Computed values

compound  symmetry  case  functional  remark  result
diamond cubic silicon  Fd-3m  pair made of C at an interstitial site and a substitutional As atom (C$_\text{i}$–As$_\text{Si}$), q = -1  r2SCAN meta-GGA  such values missed their lab check; one k-point can split like atoms by about 0.3 eV; the frozen core may make Si's shifts 10 to 20% too large  initial-state chemical shift of the silicon 2p binding energy for one atom 2.1 Å from the centre of the defect, referenced to the perfect lattice -0.41 eV; initial-state chemical shift of the silicon 2p binding energy for one atom 2.4 Å from the centre of the defect, referenced to the perfect lattice -0.32 eV; initial-state E$_{B}$(defective) − E$_{B}$(pristine) for Si 2p, averaged over 2 atoms 2.7 Å from the defect center -0.23 eV; initial-state chemical shift of the silicon 2p binding energy for one atom 3.3 Å from the centre of the defect, referenced to the perfect lattice -0.17 eV; initial-state E$_{B}$(defective) − E$_{B}$(pristine) for Si 2p, averaged over 2 atoms 3.8 Å from the defect center -0.52 eV; initial-state E$_{B}$(defective) − E$_{B}$(pristine) for Si 2p, averaged over 2 atoms 3.9 Å from the defect center -0.32 eV
beta-Si3N4  P63/m  C on Si's site next to interstitial H, charge +1  r2SCAN meta-GGA  such values missed their lab check  initial-state chemical shift of the silicon 2p binding energy for one atom 3.2 Å from the centre of the defect, referenced to the perfect lattice 0.97 eV; initial-state chemical shift of the silicon 2p binding energy for one atom 3.3 Å from the centre of the defect, referenced to the perfect lattice 0.77 eV; initial-state chemical shift of the silicon 2p binding energy for one atom 3.5 Å from the centre of the defect, referenced to the perfect lattice 0.70 eV
4H-SiC  P63mc  interstitial Ru, 4H polytype, charge -2  r2SCAN meta-GGA  such values missed their lab check; the frozen core may make Si's shifts 10 to 20% too large  initial-state Si 2p core-level binding energy shift relative to the pristine crystal, averaged over 4 atoms at 2.3 Å from the defect center (lower value of 2 inequivalent site types at that distance) -0.85 eV; initial-state ΔE$_{B}$(Si 2p) w.r.t. perfect crystal (avg. of 2 atoms at r = 2.3 Å from defect center, higher-valued of 2 site types at this r) -0.81 eV; initial-state E$_{B}$(defective) − E$_{B}$(pristine) for Si 2p, averaged over 3 atoms 3.8 Å from the defect center -1.08 eV; initial-state chemical shift of the silicon 2p binding energy for one atom 3.9 Å from the centre of the defect, referenced to the perfect lattice -1.02 eV
α-quartz silica  -  pair made of H at an interstitial site and Ga at the Si position (H$_\text{i}$–Ga$_\text{Si}$), q = 0  r2SCAN meta-GGA  such values missed their lab check  initial-state chemical shift of the silicon 2p binding energy for one atom 3.8 Å from the centre of the defect, referenced to the perfect lattice -0.45 eV; Si 2p binding energy shift from the defect-free crystal in the initial-state approximation, for one atom 3.9 Å from the defect centre (lower value of 2 site types at this distance) 0.19 eV; initial-state Si 2p core-level binding energy shift relative to the pristine crystal for an atom 3.9 Å from the defect center (higher value of 2 inequivalent site types at that distance) 0.27 eV